Computed values

ωB97M-V/SMD//B3LYP-D4 with no outer waters predicts that the aqueous [As(H3SiO4)2(OH)] complex (trigonal pyramidal, singlet, ligand bound by 2 O, protonated at O ×6; ligand, in any protonation state: silicate) has a minimum ligand O–As bond order (Wiberg) of 0.72, a largest As–O(ligand) Wiberg bond index of 0.78 and a Wiberg bond order of the As–hydroxide bond of 0.79.